Simulation summary

When intermetallic Sr₃Pt₂Bi₄ (C2/m) is calculated with r²SCAN+rVV10, the plasma frequency is 2.74 eV, the vF,rms is 5.15 ×10⁵ m/s, the electrical resistivity times electron MFP is 36.5 ×10⁻¹⁶ Ω m², the smallest intraband plasma frequency is 1.50 eV, the maximum plasma energy ħω_p is 3.34 eV and the ρλ product along the best axis is 27.9 ×10⁻¹⁶ Ω m².

We ran DFT (r2SCAN) on intermetallic MnNi₄Pt₅ (Pmmm) and found that its DOS at the Fermi level (SOC included) is 0.92 per eV per atom and its binding energy per atom relative to free atoms (SOC included) is 4.95 eV atom⁻¹.